optB88-vdW//rev-vdW-DF2 run on CH2CO(ads) → CH2C(ads) + O(ads) on the Rh(100) surface (remark: the same calculation in rev-vdW-DF2 missed its lab check) finished: reaction barrier measured from the adsorbed reactant = 1.16 eV, transition-state energy relative to the gas-phase reactant = -1.05 eV
rev-vdW-DF2 run on CH3OH(ads) → CH2OH(ads) + H(ads) on Mo(321) at a CH2CHCH2 precoverage of 2.7 nm⁻², 1.11 nm² of surface per periodic cell (remark: this method missed its lab check on clean surfaces' barriers; the layer rearranges into a higher form than its reference, and a lower one may exist) finished: reaction barrier measured from the adsorbed reactant = 0.69 eV, reverse activation energy relative to the separately adsorbed products = 1.25 eV, TS energy shift, covered minus clean surface, gas-referenced = 0.32 eV
rev-vdW-DF2 run on the reaction Ir(EtCp)(cod)* → Ir(cyclo[C(CH2CH2)CHCHCHCH])(cod)* + H* on Ir(100), cod: 1,5-cyclooctadiene (remark: this method missed its lab check) finished: reaction barrier measured from the adsorbed reactant = 0.52 eV, transition-state energy relative to the gas-phase reactant = -1.29 eV
rev-vdW-DF2 run on decomposition of surface-bound cyclo[CH(SiI)CHCHCHCH] to surface cyclopentadienyl and surface SiI on CoSi2(110) terminated by both Co and Si (remark: this method missed its lab check) finished: reaction barrier measured from the adsorbed reactant = 0.67 eV
optB88-vdW//rev-vdW-DF2 run on reaction Mo(cyclo[CCHCHCHCHCH])(C6H6)* → Mo(C6H6)* + cyclo[CCHCHCHCHCH]* on Mo/Si-terminated tetragonal MoSi2(110) (remark: the same calculation in rev-vdW-DF2 missed its lab check) finished: reaction barrier measured from the adsorbed reactant = 0.73 eV
r2SCAN+rVV10//rev-vdW-DF2 run on reaction Sc(Me-amd)(Cp)* → Sc(Cp)* + Me-amd* on Sc/Si-terminated ScSi(010) (axes c < a < b), Me-amd: N,N'-dimethylacetamidinate (remark: the same calculation in rev-vdW-DF2 missed its lab check) finished: reaction barrier measured from the adsorbed reactant = 1.85 eV
rev-vdW-DF2 run on CO* → C* + O* at the Si-terminated TaSi2(10-12) surface covered beforehand by 15.7 Si per square nanometre, 1.53 nm² of surface per periodic cell (remark: this method missed its lab check on clean surfaces' barriers; an adsorbed state may be short-lived; the layer has a lower arrangement that the search missed; the saddle has no imaginary mode on a rigid slab; the surface itself rearranges; the layer is metastable) finished: reaction barrier measured from the adsorbed reactant = 0.64 eV
RPBE//rev-vdW-DF2 run on C–H bond cleavage in adsorbed cyclopentadiene to give adsorbed Cp and H on Al/Ru-terminated RuAl(110) finished: reaction barrier measured from the adsorbed reactant = 0.59 eV, transition-state energy relative to the gas-phase reactant = -0.24 eV
r2SCAN+rVV10//rev-vdW-DF2 run on the reaction SiHF3* → SiF3* + H* on Pt(111) (remark: the same calculation in rev-vdW-DF2 missed its lab check; the path may rise further; it probably has a faster way to split; only an estimate, as no saddle converged) finished: reaction barrier measured from the adsorbed reactant = 0.28 eV, transition-state energy relative to the gas-phase reactant = -0.06 eV
r2SCAN+rVV10//rev-vdW-DF2 run on reaction Ti(N(CH3)2)4* → Ti(CH3NCH2)(N(CH3)2)3* + H* on Si/Ti-terminated C54-TiSi2(131) (axes a < b < c) (remark: the same calculation in rev-vdW-DF2 missed its lab check) finished: reaction barrier measured from the adsorbed reactant = 1.00 eV, transition-state energy relative to the gas-phase reactant = -2.09 eV
r2SCAN+rVV10//rev-vdW-DF2 run on dissociation of adsorbed SiHCl3 into adsorbed SiCl3 and H on CH2CHCH2-precovered Co/Si-terminated CoSi(100) (3.4 CH2CHCH2/nm²), 1.17 nm² of surface per periodic cell (remark: the same calculation in rev-vdW-DF2 missed its lab check on clean surfaces' barriers; the layer rearranges into a higher form than its reference, and a lower one may exist; the slab's lower magnetic state isn't used) finished: reaction barrier measured from the adsorbed reactant = 0.17 eV, transition-state energy relative to the gas-phase reactant = -0.97 eV
optB88-vdW//rev-vdW-DF2 run on reaction Ta(NH2)Cp(CO)2* → TaCp(CO)2* + NH2* on N-terminated ε-TaN(10-11) (remark: the same calculation in rev-vdW-DF2 missed its lab check; further bonds break past the saddle) finished: reaction barrier measured from the adsorbed reactant = 0.48 eV
rev-vdW-DF2 run on the reaction HCOOH* → HCO* + OH* on Ru(0001) precovered with 4.9 C2H5 per nm², 1.02 nm² cell (remark: this method missed its lab check on clean surfaces' barriers; the layer has a lower arrangement that the search missed; the search may have missed a lower arrangement of the layer) finished: reaction barrier measured from the adsorbed reactant = 0.30 eV, reverse activation energy relative to the separately adsorbed products = 0.61 eV, TS energy shift, covered minus clean surface, gas-referenced = 0.19 eV
optB88-vdW//rev-vdW-DF2 run on surface step Al(N(CH3)2)Cl* → AlCl* + N(CH3)2* on ZrAl3(110) (D023 structure, Al-terminated) (remark: the same calculation in rev-vdW-DF2 missed its lab check) finished: reaction barrier measured from the adsorbed reactant = 0.91 eV
optB88-vdW//rev-vdW-DF2 run on MoO2Cl2(a) → MoO2Cl(a) + Cl(a) on Si-terminated Mo3Si(110) predosed to a coverage of 17.7 Mo atoms/nm², 1.35 nm² of surface per periodic cell (remark: the same calculation in rev-vdW-DF2 missed its lab check on clean surfaces' barriers; an adsorbed state may be short-lived; it may split as it lands) finished: reaction barrier measured from the adsorbed reactant = 0.04 eV
RPBE//rev-vdW-DF2 run on the reaction SiBr2Cl2* → SiBr2Cl* + Cl* on Si-terminated HfSi(210) (axes b < c < a) (remark: the saddle is mainly another motion than the bond's breaking; the reactant is unbound in this method, so this means little) finished: reaction barrier measured from the adsorbed reactant = 0.39 eV